orthorhombic GaSrCaSi (Amm2) by PBEsol → lowest zone-centre optic mode frequency (negative when imaginary) 112.2 cm⁻¹, e-ph coupling constant 0.228, mean free path of electrons at 300 K 7.265 nm
Cu2CdGeSeTe3 (Cm) by PBEsol → mean density of states in a window of roughly ±0.2 eV centred on EF 0.057 states/eV per atom, Voigt–Reuss–Hill shear modulus 21.96 GPa, Young's modulus (Voigt–Reuss–Hill average) 58.30 GPa, νH 0.328, vL (polycrystal) 3.761 km s⁻¹, isotropic aggregate VS 1.904 km s⁻¹